Simulation summary

With r2SCAN, we obtain for the (0001) surface of Hf<sub>5</sub>Al<sub>2</sub>C<sub>3</sub> (space group R-3m, No. 166) (terminated by Al over Hf and C) an electron work function of 4.27 eV.